We ran r2SCAN+SOC on Y3MgFe8 in R3m and found that its magnetocrystalline anisotropy K is -0.069 MJ/m³ and its MCA energy is -0.011 meV per magnetic atom.